{"formula": "amorphous oxide with a metal composition of In:Ga:Zn = 1:3:6", "case": "H atom (neighbours Zn at 1.78 Å (which has 3 O), In at 1.86 Å (4 O); nearest O at 2.70 and 2.70 Å) at an O vacancy holding one H (charge 0; as H on metal; the missing O was bonded to 1 In, 1 Ga and 1 Zn; nearest metals Ga at 2.1 Å, Zn at 2.2 Å, In at 2.2 Å, Zn at 3.3 Å and Zn at 3.5 Å)", "xc": "LAK on r2SCAN geometries", "remark": "not checked against measurements; a learned potential made the glass; it may ionize in a larger cell; this form is never the stable one in HSE06", "Fermi contact term of the ¹H hyperfine interaction [MHz]": 33.5, "smallest-magnitude principal value of the ¹H hyperfine tensor [MHz]": 27.6, "principal ¹H hyperfine coupling constant of intermediate magnitude [MHz]": 28.2, "¹H hyperfine coupling tensor principal component (largest in magnitude) [MHz]": 44.8}
{"formula": "amorphous oxide with a metal composition of In:Ga:Zn = 1:2:1", "case": "H atom (neighbours Zn at 1.68 Å (which has 4 O), In at 2.02 Å (4 O); nearest O at 2.69 and 2.78 Å) at an O vacancy holding one H (charge 0; as H on metal; the missing O was bonded to 1 In, 1 Ga and 1 Zn; nearest metals Ga at 1.8 Å, Zn at 2.2 Å, In at 2.5 Å, Zn at 3.2 Å and Ga at 3.2 Å)", "xc": "LAK on r2SCAN geometries", "remark": "not checked against measurements; a learned potential made the glass; this form is never the stable one in HSE06", "Fermi contact term of the ¹H hyperfine interaction [MHz]": 44.3, "smallest-magnitude principal value of the ¹H hyperfine tensor [MHz]": 39.4, "principal ¹H hyperfine coupling constant of intermediate magnitude [MHz]": 40.1, "¹H hyperfine coupling tensor principal component (largest in magnitude) [MHz]": 53.5}